DFT results

We ran r2SCAN on V_O in amorphous In-Ga-O (In:Ga = 1:2 at. ratio) (180-atom model no. 8, EF = E_CBM, chemical potential from ½O2) (remark: a learned potential made the glass; not checked against measurements; corrected for the glass's own relaxation) and found that its formation energy at the most stable site (charge +2) is 1.90 eV.
When an In atom (neighbours O at 2.11, 2.16, 2.18, 2.20, 2.33 and 2.40 Å; nearest metal Ga at 3.17 Å; 6.76 Å from the defect) at an O vacancy holding one H (charge 0; as H on metal; the missing O was bonded to 3 Ga; nearest metals Ga at 1.8 Å, Ga at 2.1 Å, Ga at 2.3 Å, Ga at 3.2 Å and Ga at 3.3 Å) in amorphous In-Ga oxide (In:Ga = 1:5) is calculated with HSE06 on r2SCAN geometries (remark: not checked against measurements; a learned potential made the glass; it may ionize in a larger cell; this method's Ga and In couplings were 30 to 70% too small in two measured radicals; the isotropic part lacks core polarization; this form is never the stable one in HSE06), the isotropic ¹¹⁵In hyperfine coupling is 20.0 MHz, the principal ¹¹⁵In hyperfine value (smallest in size) is 19.7 MHz, the principal ¹¹⁵In hyperfine value (middle in size) is 20.0 MHz and the principal ¹¹⁵In hyperfine value (largest in size) is 20.2 MHz.
We ran ωB97M-V//r2SCAN+rVV10 on the reaction Br* + H* → HBr(g) (recombinative desorption) at two neighbouring atoms of a step's edge (C-Br and C-H) on otherwise H-passivated 4H-SiC(0001) surface with bilayer-high steps (slab model with a 2.62 nm² lateral cell) (remark: r2SCAN+rVV10 missed its lab check on barriers; a spin crossing wasn't calculated; no saddle was found) and found that its activation barrier is 3.56 eV.
When I-atom loss on electron ionization of gaseous NI3 (products: NI2⁺ + I + 2 e⁻) is calculated with CCSD(T)//ωB97X-D3(BJ) (remark: not checked against measurements; a ground state's spin is unsure), the thermochemical threshold energy at 0 K is 9.92 eV.